Computed values

crystal & space group & method & remark & mixing energy relative to CoAl and CoFe in the Pm-3m structure [meV/atom] \\
\hline
Co3Al2Fe & P-3m1 & r2SCAN+rVV10 & doubtful: it includes the strain energy of another functional's geometry & 9.660 \\
Co3AlFe2 & P-3m1 & PBEsol & doubtful: it includes the strain energy of another functional's geometry & -4.687 \\